## MgB₂C₂ [Pnnm], (001)-oriented surface, 5.5 Å thick film
PBEsol+D3(BJ) results
electron affinity (EA): 3.85 eV